DFT results

LuInGa in P-6m2, hexagonal | PBEsol | lowest optical phonon frequency at Γ (imaginary shown as negative) 10.74 cm⁻¹